First-principles data

At the rev-vdW-DF2//r2SCAN+rVV10 level, the etch step (*O)2SiF2 + HF(g) → (*O)SiF3 + *OH (HF breaking the Si-O back bond; once the site has reacted with 1 HF) on amorphous SiO2 terminated with free OH groups at 1.4 per nm² (at the Si that starts bonded to F at 1.58, F at 1.58, O at 1.59 and O at 1.60 Å, whose 1.60 Å bond breaks, 1.45 nm² cell) (remark: r2SCAN+rVV10 missed its lab check on barriers; one patch of a glass that a learned potential made; one site of one small amorphous model; the surface is metastable, as it has a lower form) shows a forward barrier from the adsorbed state of 0.89 eV, a saddle-point energy relative to the separated-reactant asymptote of 0.46 eV and a reverse activation barrier of 0.79 eV. According to r2SCAN meta-GGA, a Ca–H defect pair (Ca_Al–H_i) in sapphire (Al2O3) (charge +2, C1 symmetry, local vibrational mode: the 2nd highest of 2, a bend or wag of H across its bond to O) has a fractional contribution of the defect's hydrogen atom to the kinetic energy of the mode of 0.94 and an angle between the c axis and the displacement of the defect H atom of 52 °. At the r2SCAN meta-GGA level, slip by [001] on (110) in W in Im-3m shows a magnitude of the slip vector of 3.169 angstrom. At the HSE06 on r2SCAN geometries level, a Zn atom (bonded to 4 O; to 5 O without the defect; 2.39 Å from the defect) at an O vacancy (charge +2; the missing O was bonded to 2 In and 2 Zn; nearest metals Zn at 2.2 Å, Zn at 2.4 Å, In at 2.5 Å, In at 2.7 Å and Ga at 2.9 Å) in a-InGaZnO (In:Ga:Zn = 2:1:1) (remark: such values missed their lab check; a learned potential made the glass; includes a lasting rearrangement of the glass) shows a nuclear quadrupole coupling constant C_Q of ⁶⁷Zn of 42.2 MHz. At the r2SCAN meta-GGA level, an O atom (bonded to 4 Zn; 3.91 Å from the defect) at interstitial H (charge -1; as a hydroxyl; nearest metals Ga at 2.4 Å, Zn at 2.6 Å, In at 2.8 Å, Ga at 3.1 Å and Zn at 3.3 Å) in InGaZnO4 (amorphous) (remark: such values missed their lab check; a learned potential made the glass; metals trap two of the electrons, and in HSE06 such forms are almost never as stable as charge +1; includes a lasting rearrangement of the glass) shows a nuclear quadrupole coupling constant C_Q of ¹⁷O of -1.76 MHz and a quadrupolar asymmetry parameter ηQ of 0.24. According to r2SCAN meta-GGA, Pca2₁ Hf0.5Zr0.5O2 with 18.8% Eu on cation sites, compensated by vacancies on 4.69% of O sites (stress-free, one quasi-random Hf13Zr13Eu6O61 cell) (remark: not checked against measurements; the polar phase is strongly distorted; a more distorted form of the stress-free polar phase is lower) has a cell length a of 5.278 angstrom, a lattice parameter b of 5.158 angstrom and a unit-cell parameter c of 5.171 angstrom. According to ωB97M-V//ωB97X-D3(BJ), the Sn⁻ + H dissociation channel of gas-phase SnH⁻ (remark: not checked against measurements) has a fragmentation energy at 0 K of 2.52 eV. According to r2SCAN meta-GGA, w-GaN with Zn at 18.8% of the metal sites and charge-balancing vacancies at 6.25% of the N sites (stress-free, one quasi-random Ga39Zn9N45 cell, uniform polarization reversal through the layered hexagonal structure) (remark: the same calculation in r2SCAN+rVV10 missed its lab check; real films switch at far lower fields) has an ideal coercive field from the steepest point of the switching energy profile, forward of 40.8 MV/cm and an intrinsic switching field from the maximum slope of the energy path, backward of 39.6 MV/cm. At the r2SCAN ΔSCF on r2SCAN+rVV10 geometries level, a Cl atom (in Cl3Si; bonded to Si; Cl-Si 2.04 Å) of reacted SiCl4 (split into Cl3Si (on F) and Cl (on Al)) on F-covered AlN(0001) (3 F per 4 topmost Al) (coverage 1.00 per nm²) (remark: its lab check passed, but had no case like this; the slab has an unscreened polarization field; the slab's own field lowers the top's lines by roughly 0.55 eV against the substrate's; other products may be lower) shows a BE(Cl 2p3/2) relative to E_vac of the surface prior to adsorption (single-line experimental calibration) of 207.09 eV. According to a collision-limit estimate on CCSD(T)//PBE0-D3(BJ), the gas-phase reaction SnF(OH)3 → Sn(OH)3 + F (remark: not checked against measurements) has an upper bound on log10(k∞/s⁻¹) at 200 °C of -35.5, an upper bound on log10(k∞/s⁻¹) at 300 °C of -26.4 and an upper bound on log10(k∞/s⁻¹) at 400 °C of -20.0. At the harmonic transition-state theory on optB88-vdW//rev-vdW-DF2 level, splitting of chemisorbed CHOH into adsorbed HCO and a hydrogen adatom on Al-terminated Al3Ta(110) (remark: the same calculation in rev-vdW-DF2 missed its lab check on barriers; a lower minimum than the products' lies just after the saddle) shows a base-10 logarithm of the per-site reverse rate constant in s⁻¹ at 300 °C and unit coverages of 3.0. According to PBEsol ΔSCF on r2SCAN geometries, a C–Cl defect pair (C_O–Cl_O) in beta-Ga2O3 in C2/m (charge +1, on the O site with 3 Ga at 1.84 to 1.94 Å, atom: Ga with 4 O at 1.93 to 2.32 Å, 1 C at 1.95 Å and 1 Cl at 2.42 Å, 1.9 Å from the defect) (remark: such values missed their lab check, which had only other elements) has a Ga 2p BE shift referenced to the same crystallographic site in the pristine host of 0.16 eV and a Ga 2p BE shift referenced to the mean over Ga sites in the pristine host of 0.09 eV. According to r2SCAN+rVV10, individual Ru atom on free-standing graphene with a pore-6 defect (six atoms of one ring removed), its 6 edge atoms each decorated with a single H (where it lands, in a periodic sheet of 72 atoms) has a vacuum level on the atom's side minus Fermi level of 3.87 eV. According to r2SCAN + Boltzmann transport with a constant relaxation time, Nb2Be17 in R-3m (r2SCAN structure) (remark: this method missed its lab check on Hall coefficients for a constant mean free path) has an ordinary Hall coefficient R0 at 295 K in a weak field parallel to a (negative for electron-like carriers) of 4.81 ×10⁻¹⁰ m³/C, a 295 K low-field ordinary Hall coefficient (B along c, electrons negative, holes positive) of 1.08 ×10⁻¹⁰ m³/C and an ordinary Hall coefficient R0 in the weak-field limit at 295 K, averaged over directions (negative for electron-like carriers) of 3.57 ×10⁻¹⁰ m³/C. According to r2SCAN+rVV10, the reaction Cl* + H* → HCl(g) (recombinative desorption) at neighbouring atoms of two dimers in one row (Ge-Cl and Ge-H) on otherwise H-passivated Ge(001) 2×1 strained +1.5% in plane (2.64 nm² cell) (remark: not checked against measurements) has a reaction energy ΔEr to the isolated products of 2.36 eV. At the RPBE ΔSCF on r2SCAN+rVV10 geometries level, a C atom (bonded to 2 H and 2 C; one of 2 alike) of intact adsorbed tricarbonyl(1,3-cyclohexadiene)ruthenium on pristine TiN(100) (coverage 0.86 per nm²) (remark: its lab check passed, but had no case like this; the hole is probably overscreened in this small cell; a charge-transfer final state, so the main line may lie higher) shows a BE(C 1s) relative to the Fermi edge with single-line experimental calibration of 285.64 eV.